Relaxed structures from a DFT study of atomic H adsorbed on Al/Sc-terminated Al3Sc(111) precovered with 3.0 (Cp) per nm²

They can include metastable forms and reference structures, such as a clean host or a free molecule. Learned potentials proposed many of the starting structures, and made any amorphous part.

A slab (Al84C30H31Sc28), relaxed in rev-vdW-DF2 with the first 56 atoms held:
173
Lattice="15.3199 0 0 -7.66 13.2674 0 0 0 25" pbc="T T F"
Sc 0 0 6
Al 7.66 0 6
Al 2.736 0.948 6
Al 10.396 0.948 6
Sc 5.471 1.895 6
Al 13.131 1.895 6
Al 0.547 2.843 6
Al 8.207 2.843 6
Al 3.283 3.791 6
Sc 10.943 3.791 6
Al -1.641 4.738 6
Al 6.019 4.738 6
Sc 1.094 5.686 6
Al 8.754 5.686 6
Al -3.83 6.634 6
Al 3.83 6.634 6
Al -1.094 7.581 6
Sc 6.566 7.581 6
Al 1.641 8.529 6
Al 9.301 8.529 6
Sc -3.283 9.477 6
Al 4.377 9.477 6
Al -0.547 10.424 6
Al 7.113 10.424 6
Al -5.471 11.372 6
Sc 2.189 11.372 6
Al -2.736 12.32 6
Al 4.924 12.32 6
Al 6.019 0.316 8.364
Al 13.678 0.316 8.364
Al 1.094 1.264 8.364
Sc 8.754 1.264 8.364
Al 3.83 2.211 8.364
Al 11.49 2.211 8.364
Sc -1.094 3.159 8.364
Al 6.566 3.159 8.364
Al 1.641 4.107 8.364
Al 9.301 4.107 8.364
Sc 4.377 5.054 8.364
Al 12.037 5.054 8.364
Al -0.547 6.002 8.364
Al 7.113 6.002 8.364
Al 2.189 6.95 8.364
Sc 9.848 6.95 8.364
Al -2.736 7.897 8.364
Al 4.924 7.897 8.364
Sc 0 8.845 8.364
Al 7.66 8.845 8.364
Al -4.924 9.793 8.364
Al 2.736 9.793 8.364
Al -2.189 10.74 8.364
Sc 5.471 10.74 8.364
Al 0.547 11.688 8.364
Al 8.207 11.688 8.364
Sc -4.377 12.636 8.364
Al 3.283 12.636 8.364
Sc 12.023 0.639 10.669
Sc 2.206 2.551 10.693
Sc 7.661 4.419 10.713
Sc -2.18 6.283 10.715
Sc 3.289 8.239 10.724
Sc 8.759 10.1 10.702
Sc -1.122 12.002 10.715
Al 4.356 0.658 10.834
Al -0.536 1.559 10.766
Al 7.104 1.573 10.815
Al 9.871 2.532 10.791
Al 12.583 3.444 10.814
Al 4.949 3.459 10.801
Al 0.035 4.408 10.803
Al 2.738 5.391 10.825
Al 10.398 5.357 10.816
Al 5.462 6.317 10.764
Al 0.542 7.238 10.793
Al 8.242 7.257 10.761
Al -4.339 8.231 10.77
Al -1.656 9.151 10.804
Al 6.029 9.225 10.776
Al 1.093 10.115 10.818
Al -3.859 11.052 10.84
Al 6.58 12.045 10.816
Al 1.649 12.92 10.789
Al -6.048 12.978 10.812
Al 3.838 11.082 10.855
Al 8.289 2.788 13.026
Al 3.374 3.819 13.034
Al -1.569 4.62 13.021
Al 1.547 8.477 13.031
Al 7.73 0.001 13.062
Al 10.359 0.904 13.062
Al 13.247 1.794 13.09
Al 0.5 2.677 13.094
Al 6.001 4.837 13.141
Al 11.437 6.663 13.052
Al -1.089 7.604 13.115
Sc 6.605 7.633 13.095
Al 9.304 8.454 13.057
Al 4.482 9.496 13.126
Al -0.578 10.354 13.069
Al -5.627 11.491 13.088
Al -2.849 12.373 13.076
Al 2.644 0.916 13.202
Al 8.741 5.719 13.156
Al 3.907 6.649 13.156
Al 7.096 10.525 13.236
Al 5.006 12.358 13.156
Sc 5.53 1.917 13.63
Sc 10.982 3.79 13.568
Sc 1.122 5.629 13.601
Sc -3.359 9.51 13.62
Sc 2.185 11.294 13.628
H 7.789 8.947 14.105
Sc 7.621 13.261 14.372
C 6.57 2.902 15.736
H 2.672 3.709 15.728
H 7.294 3.713 15.728
H -1.921 3.837 15.735
C 12.317 3.832 15.709
C 0.567 4.416 15.747
C 1.978 4.543 15.719
H 2.971 8.867 15.684
C -4.763 9.848 15.703
C 2.599 9.89 15.709
H 9.488 10.051 15.684
C -3.726 10.82 15.744
H -3.872 11.896 15.737
H 7.845 1.064 15.761
C 6.855 1.51 15.764
H 11.839 1.651 15.815
C 11.489 2.679 15.765
H 0.035 3.471 15.762
C 11.483 4.977 15.758
C 2.299 5.925 15.84
H 11.832 6.003 15.822
C -4.164 8.569 15.847
H 0.374 9.642 15.779
C 1.24 10.298 15.774
C 3.409 11.05 15.834
C 5.63 0.812 15.903
C 5.166 3.06 15.873
C 10.143 3.118 15.867
C 10.135 4.536 15.857
C 0.009 5.716 15.868
H 3.299 6.342 15.943
C 1.081 6.644 15.933
H 10.604 7.637 15.931
C -2.491 10.141 15.904
H 4.494 11.046 15.883
C 1.21 11.706 15.927
C 4.582 1.771 15.969
H 9.28 2.478 16.015
H 4.663 4.017 15.968
H 9.264 5.174 15.989
H -1.045 5.951 15.99
C -2.762 8.748 15.967
H -1.522 10.612 16.042
C 2.552 12.173 15.964
H -2.133 13.006 16.031
H 3.531 1.546 16.129
H 0.984 7.709 16.108
H -2.025 7.968 16.146
H 0.316 12.303 16.08
H 2.861 13.201 16.136
C 14.616 1.041 16.548
H 7.243 10.974 16.544
C 7.382 12.053 16.534
H 5.283 12.837 16.521
C 6.352 13.028 16.512
C 0.701 0.863 16.593
H 14.083 1.985 16.603
C -6.694 12.738 16.584
H 1.438 1.659 16.67
H -5.716 12.275 16.657

A slab (Al84C30H31Sc28), relaxed in rev-vdW-DF2 with the first 56 atoms held:
173
Lattice="15.3199 0 0 -7.66 13.2674 0 0 0 25" pbc="T T F"
Sc 0 0 6
Al 7.66 0 6
Al 2.736 0.948 6
Al 10.396 0.948 6
Sc 5.471 1.895 6
Al 13.131 1.895 6
Al 0.547 2.843 6
Al 8.207 2.843 6
Al 3.283 3.791 6
Sc 10.943 3.791 6
Al -1.641 4.738 6
Al 6.019 4.738 6
Sc 1.094 5.686 6
Al 8.754 5.686 6
Al -3.83 6.634 6
Al 3.83 6.634 6
Al -1.094 7.581 6
Sc 6.566 7.581 6
Al 1.641 8.529 6
Al 9.301 8.529 6
Sc -3.283 9.477 6
Al 4.377 9.477 6
Al -0.547 10.424 6
Al 7.113 10.424 6
Al -5.471 11.372 6
Sc 2.189 11.372 6
Al -2.736 12.32 6
Al 4.924 12.32 6
Al 6.019 0.316 8.364
Al 13.678 0.316 8.364
Al 1.094 1.264 8.364
Sc 8.754 1.264 8.364
Al 3.83 2.211 8.364
Al 11.49 2.211 8.364
Sc -1.094 3.159 8.364
Al 6.566 3.159 8.364
Al 1.641 4.107 8.364
Al 9.301 4.107 8.364
Sc 4.377 5.054 8.364
Al 12.037 5.054 8.364
Al -0.547 6.002 8.364
Al 7.113 6.002 8.364
Al 2.189 6.95 8.364
Sc 9.848 6.95 8.364
Al -2.736 7.897 8.364
Al 4.924 7.897 8.364
Sc 0 8.845 8.364
Al 7.66 8.845 8.364
Al -4.924 9.793 8.364
Al 2.736 9.793 8.364
Al -2.189 10.74 8.364
Sc 5.471 10.74 8.364
Al 0.547 11.688 8.364
Al 8.207 11.688 8.364
Sc -4.377 12.636 8.364
Al 3.283 12.636 8.364
Sc 12.046 0.645 10.699
Sc 2.194 2.531 10.715
Sc 7.678 4.402 10.715
Sc -2.161 6.342 10.713
Sc 3.289 8.2 10.669
Sc 8.732 10.106 10.724
Sc -1.12 12.009 10.693
Al 4.382 0.664 10.803
Al 7.107 1.549 10.835
Al -0.553 1.614 10.762
Al 9.869 2.505 10.844
Al 4.939 3.47 10.815
Al 12.558 3.501 10.77
Al 0.015 4.432 10.821
Al 2.726 5.388 10.788
Al 10.419 5.361 10.8
Al 5.498 6.34 10.796
Al 0.58 7.28 10.813
Al 8.206 7.267 10.813
Al -4.347 8.224 10.796
Al -1.646 9.199 10.802
Al 1.111 10.13 10.77
Al -3.842 11.049 10.821
Al 3.792 11.053 10.81
Al 6.508 11.984 10.78
Al -6.011 12.947 10.761
Al 1.639 12.915 10.813
Al 5.996 9.159 10.857
Al 3.296 3.895 13.028
Al -1.022 7.706 13.022
Al 9.402 8.483 13.029
Al -2.803 12.391 13.028
Sc 15.261 0.015 13.097
Al 10.376 0.76 13.092
Al 2.665 0.89 13.139
Al 13.204 1.944 13.058
Al 8.216 2.729 13.08
Al -1.631 4.692 13.056
Al 5.987 4.798 13.063
Al 8.837 5.704 13.06
Al 3.895 6.63 13.061
Al 11.47 6.636 13.11
Al 1.677 8.691 13.089
Al -0.37 10.476 13.092
Al 7.047 10.513 13.128
Al 0.529 2.823 13.163
Al 4.309 9.534 13.159
Al -5.514 11.436 13.156
Al 4.851 12.266 13.231
Al 0.081 13.209 13.207
Sc 5.421 1.944 13.637
Sc 10.953 3.721 13.613
Sc 1.081 5.732 13.574
Sc 6.639 7.624 13.622
Sc -3.243 9.537 13.6
H 13.531 0.387 14.103
Sc 2.224 11.351 14.384
H 11.762 1.338 15.692
H 9.165 2.051 15.727
C 4.037 2.359 15.736
C 11.379 2.357 15.705
H 2.975 2.598 15.723
C 10.009 2.736 15.736
C 0.394 6.891 15.707
H -0.142 7.832 15.724
C 7.655 8.674 15.706
H 8.357 9.506 15.683
C -1.915 9.683 15.745
C -2.748 10.828 15.717
H -2.391 11.852 15.727
C 5.113 3.285 15.777
C 12.158 3.535 15.848
H 5.021 4.367 15.778
H -1.258 5.403 15.833
C -0.193 5.603 15.768
C 1.805 6.738 15.762
H 8.981 6.869 15.767
C 7.98 7.292 15.764
H 2.527 7.549 15.804
C 6.246 8.796 15.836
H -0.83 9.711 15.762
C -4.098 10.393 15.839
C 4.58 1.055 15.867
C 6.319 2.554 15.92
H 13.24 3.549 15.938
C 9.945 4.145 15.888
C 0.854 4.647 15.871
C 2.085 5.351 15.874
C 6.775 6.563 15.917
C -2.743 8.536 15.867
C -4.089 8.979 15.934
H 5.709 9.738 15.892
H -4.97 11.037 15.944
H 3.988 0.149 15.952
C 5.99 1.172 15.974
H 0.727 3.575 16.009
C 11.275 4.64 15.957
H 9.037 4.727 16.019
H 3.067 4.915 16.02
H -2.404 7.511 15.989
C 5.7 7.493 15.962
H 6.697 0.362 16.132
H 7.307 2.983 16.055
H 6.704 5.49 16.065
H 11.558 5.675 16.132
H 4.657 7.246 16.136
H 10.366 8.348 16.108
H 3.756 9.52 16.521
C 3.066 10.358 16.517
C 3.412 11.733 16.537
H 4.421 12.141 16.537
H 1.092 9.332 16.623
C 1.654 10.259 16.564
C 1.122 11.571 16.613
C 2.208 12.483 16.596
H 9.794 0.295 16.67
H 0.068 11.824 16.698

A slab (Al84C30H31Sc28), relaxed in rev-vdW-DF2 with the first 56 atoms held:
173
Lattice="15.3199 0 0 -7.66 13.2674 0 0 0 25" pbc="T T F"
Sc 0 0 6
Al 7.66 0 6
Al 2.736 0.948 6
Al 10.396 0.948 6
Sc 5.471 1.895 6
Al 13.131 1.895 6
Al 0.547 2.843 6
Al 8.207 2.843 6
Al 3.283 3.791 6
Sc 10.943 3.791 6
Al -1.641 4.738 6
Al 6.019 4.738 6
Sc 1.094 5.686 6
Al 8.754 5.686 6
Al -3.83 6.634 6
Al 3.83 6.634 6
Al -1.094 7.581 6
Sc 6.566 7.581 6
Al 1.641 8.529 6
Al 9.301 8.529 6
Sc -3.283 9.477 6
Al 4.377 9.477 6
Al -0.547 10.424 6
Al 7.113 10.424 6
Al -5.471 11.372 6
Sc 2.189 11.372 6
Al -2.736 12.32 6
Al 4.924 12.32 6
Al 6.019 0.316 8.364
Al 13.678 0.316 8.364
Al 1.094 1.264 8.364
Sc 8.754 1.264 8.364
Al 3.83 2.211 8.364
Al 11.49 2.211 8.364
Sc -1.094 3.159 8.364
Al 6.566 3.159 8.364
Al 1.641 4.107 8.364
Al 9.301 4.107 8.364
Sc 4.377 5.054 8.364
Al 12.037 5.054 8.364
Al -0.547 6.002 8.364
Al 7.113 6.002 8.364
Al 2.189 6.95 8.364
Sc 9.848 6.95 8.364
Al -2.736 7.897 8.364
Al 4.924 7.897 8.364
Sc 0 8.845 8.364
Al 7.66 8.845 8.364
Al -4.924 9.793 8.364
Al 2.736 9.793 8.364
Al -2.189 10.74 8.364
Sc 5.471 10.74 8.364
Al 0.547 11.688 8.364
Al 8.207 11.688 8.364
Sc -4.377 12.636 8.364
Al 3.283 12.636 8.364
Sc 12.035 0.639 10.671
Sc 2.203 2.544 10.683
Sc 7.664 4.414 10.714
Sc -2.187 6.293 10.727
Sc 3.301 8.235 10.723
Sc 8.764 10.101 10.696
Sc -1.115 11.998 10.718
Al 4.362 0.662 10.827
Al -0.53 1.552 10.769
Al 7.111 1.57 10.819
Al 9.879 2.534 10.789
Al 12.589 3.448 10.822
Al 4.952 3.453 10.793
Al 0.033 4.407 10.799
Al 2.72 5.369 10.786
Al 10.395 5.358 10.818
Al 5.451 6.298 10.767
Al 0.552 7.236 10.803
Al 8.224 7.258 10.761
Al -4.367 8.234 10.807
Al -1.651 9.152 10.823
Al 6.03 9.217 10.773
Al 1.111 10.115 10.821
Al -3.855 11.058 10.842
Al 3.829 11.1 10.812
Al 1.657 12.927 10.784
Al -6.033 12.979 10.806
Al 6.595 12.022 10.859
Al 8.311 2.789 13.026
Al 3.382 3.784 13.027
Al -1.546 4.634 13.032
Al 1.599 8.473 13.039
Al 10.372 0.908 13.063
Al 13.264 1.792 13.09
Al 0.509 2.683 13.095
Al 6.005 4.805 13.132
Al 3.872 6.58 13.103
Al 11.418 6.68 13.053
Al -1.054 7.594 13.128
Sc 6.535 7.605 13.097
Al 9.242 8.477 13.107
Al 4.506 9.566 13.083
Al -0.527 10.353 13.077
Al -5.6 11.517 13.094
Al -2.834 12.384 13.068
Al 0.095 13.249 13.063
Al 2.668 0.936 13.2
Al 8.732 5.738 13.17
Al 5.049 12.365 13.162
Al 7.152 10.481 13.284
Sc 5.559 1.902 13.634
Sc 10.995 3.807 13.564
Sc 1.145 5.626 13.627
Sc -3.329 9.515 13.592
Sc 2.229 11.29 13.658
H 4.791 7.948 14.081
Sc 15.312 0.006 14.391
H 7.928 1.064 15.717
C 6.934 1.5 15.741
C 6.632 2.889 15.726
H 2.725 3.671 15.698
H 7.347 3.709 15.709
H -1.862 3.863 15.689
C 12.374 3.855 15.677
C 2.043 4.516 15.714
C 11.537 4.999 15.74
H 3.076 8.879 15.715
C -4.69 9.877 15.693
C 2.698 9.899 15.739
H -5.758 10.085 15.684
C -3.646 10.842 15.718
H -3.787 11.919 15.715
H 11.906 1.673 15.8
C 11.551 2.699 15.752
H 0.085 3.474 15.8
C 0.631 4.41 15.779
C 2.388 5.892 15.833
H -3.435 6.025 15.799
C -4.098 8.595 15.836
H 0.477 9.63 15.839
C 1.336 10.294 15.82
C 3.497 11.068 15.843
C 5.719 0.787 15.899
C 5.229 3.03 15.89
C 10.206 3.135 15.882
C 10.194 4.552 15.868
C 0.097 5.717 15.923
H 3.396 6.294 15.916
H 10.664 7.668 15.934
C -2.693 8.763 15.934
C -2.414 10.155 15.862
H 4.583 11.077 15.873
C 4.662 1.734 15.991
H 9.348 2.493 16.046
H 4.715 3.979 15.998
H 9.322 5.187 16.014
C 1.183 6.628 15.963
H -1.439 10.619 15.984
C 1.294 11.703 15.967
C 2.631 12.184 15.981
H -2.027 12.98 16.023
H -0.951 5.966 16.07
H 1.106 7.695 16.141
H -1.96 7.98 16.108
H 0.397 12.293 16.13
H 2.932 13.216 16.14
H 3.616 1.497 16.169
C 0.769 0.892 16.593
C 14.682 1.059 16.573
H 1.501 1.693 16.65
H 14.142 1.999 16.632
H 7.333 10.995 16.577
C 7.464 12.075 16.563
H -5.634 12.313 16.64
C -6.617 12.768 16.586
H 5.36 12.843 16.587
C 6.426 13.042 16.555

A slab (Al84C30H30Sc28), relaxed in rev-vdW-DF2 with the first 56 atoms held:
172
Lattice="15.3199 0 0 -7.66 13.2674 0 0 0 25" pbc="T T F"
Sc 0 0 6
Al 7.66 0 6
Al 2.736 0.948 6
Al 10.396 0.948 6
Sc 5.471 1.895 6
Al 13.131 1.895 6
Al 0.547 2.843 6
Al 8.207 2.843 6
Al 3.283 3.791 6
Sc 10.943 3.791 6
Al -1.641 4.738 6
Al 6.019 4.738 6
Sc 1.094 5.686 6
Al 8.754 5.686 6
Al -3.83 6.634 6
Al 3.83 6.634 6
Al -1.094 7.581 6
Sc 6.566 7.581 6
Al 1.641 8.529 6
Al 9.301 8.529 6
Sc -3.283 9.477 6
Al 4.377 9.477 6
Al -0.547 10.424 6
Al 7.113 10.424 6
Al -5.471 11.372 6
Sc 2.189 11.372 6
Al -2.736 12.32 6
Al 4.924 12.32 6
Al 6.019 0.316 8.364
Al 13.678 0.316 8.364
Al 1.094 1.264 8.364
Sc 8.754 1.264 8.364
Al 3.83 2.211 8.364
Al 11.49 2.211 8.364
Sc -1.094 3.159 8.364
Al 6.566 3.159 8.364
Al 1.641 4.107 8.364
Al 9.301 4.107 8.364
Sc 4.377 5.054 8.364
Al 12.037 5.054 8.364
Al -0.547 6.002 8.364
Al 7.113 6.002 8.364
Al 2.189 6.95 8.364
Sc 9.848 6.95 8.364
Al -2.736 7.897 8.364
Al 4.924 7.897 8.364
Sc 0 8.845 8.364
Al 7.66 8.845 8.364
Al -4.924 9.793 8.364
Al 2.736 9.793 8.364
Al -2.189 10.74 8.364
Sc 5.471 10.74 8.364
Al 0.547 11.688 8.364
Al 8.207 11.688 8.364
Sc -4.377 12.636 8.364
Al 3.283 12.636 8.364
Sc 12.046 0.647 10.7
Al -0.552 1.622 10.749
Sc 2.194 2.531 10.724
Sc 7.678 4.404 10.713
Sc -2.162 6.337 10.719
Sc 3.291 8.208 10.672
Sc 8.733 10.111 10.733
Sc -1.117 12.006 10.686
Al 4.385 0.664 10.794
Al 7.099 1.55 10.826
Al 9.862 2.5 10.843
Al 4.939 3.473 10.816
Al 12.572 3.48 10.801
Al 0.015 4.433 10.817
Al 2.724 5.392 10.788
Al 10.421 5.353 10.805
Al 5.498 6.345 10.795
Al 0.581 7.28 10.813
Al 8.205 7.271 10.811
Al -4.347 8.224 10.796
Al -1.644 9.198 10.801
Al 1.119 10.136 10.771
Al -3.837 11.049 10.816
Al 3.805 11.075 10.85
Al 6.511 11.985 10.762
Al -5.983 12.944 10.753
Al 1.633 12.921 10.803
Al 5.996 9.165 10.854
Sc 15.305 0.01 13.046
Al 3.297 3.905 13.029
Al -1.022 7.705 13.022
Al 9.4 8.482 13.03
Al -2.796 12.395 13.022
Al 10.341 0.762 13.095
Al 2.674 0.886 13.139
Al 13.22 1.888 13.107
Al 8.199 2.731 13.071
Al -1.635 4.675 13.056
Al 5.988 4.807 13.065
Al 8.825 5.715 13.056
Al 3.892 6.635 13.059
Al 11.467 6.637 13.105
Al 1.68 8.696 13.09
Al -0.373 10.473 13.084
Al 7.035 10.541 13.132
Al 0.514 2.808 13.172
Al 4.304 9.565 13.16
Al -5.507 11.44 13.156
Al 0.057 13.213 13.194
Al 4.893 12.328 13.286
Sc 5.418 1.953 13.634
Sc 10.935 3.73 13.585
Sc 1.076 5.727 13.567
Sc 6.633 7.643 13.613
Sc -3.243 9.532 13.591
Sc 2.213 11.364 14.376
H 11.714 1.353 15.675
H 9.12 2.081 15.701
C 4.028 2.363 15.729
C 11.335 2.374 15.684
H 2.965 2.593 15.715
C 9.967 2.761 15.709
C 0.382 6.885 15.7
H -0.158 7.823 15.72
C 7.647 8.708 15.692
H 8.356 9.534 15.667
C -1.917 9.68 15.738
C -2.744 10.83 15.704
H -2.382 11.852 15.712
C 5.098 3.296 15.772
C 12.121 3.547 15.83
H 5 4.378 15.772
H -1.265 5.389 15.828
C -0.201 5.593 15.76
C 1.793 6.737 15.756
H 8.958 6.894 15.779
C 7.96 7.324 15.766
H 2.511 7.552 15.8
C 6.238 8.843 15.811
H -0.832 9.702 15.756
C -4.097 10.403 15.826
H 3.995 0.152 15.948
C 4.581 1.063 15.863
C 6.308 2.574 15.919
H 13.202 3.554 15.929
C 9.911 4.171 15.857
C 0.851 4.642 15.865
C 11.244 4.658 15.931
C 2.079 5.351 15.869
C 6.748 6.607 15.92
C 5.681 7.545 15.948
C -2.752 8.538 15.863
C -4.095 8.989 15.926
H 5.708 9.79 15.859
H -4.965 11.052 15.929
C 5.989 1.19 15.974
H 0.728 3.57 16.005
H 9.005 4.758 15.981
H 3.062 4.92 16.018
H -2.417 7.512 15.989
H 6.702 0.385 16.136
H 7.292 3.012 16.058
H 6.667 5.535 16.078
H 11.532 5.692 16.108
H 4.635 7.309 16.12
H 10.357 8.363 16.103
H 3.763 9.586 16.544
C 3.052 10.406 16.526
C 3.363 11.789 16.543
H 9.698 0.319 16.649
H 1.102 9.331 16.611
C 1.642 10.271 16.555
C 1.077 11.57 16.59
H 4.362 12.221 16.553
C 2.139 12.509 16.582
H 0.016 11.797 16.66
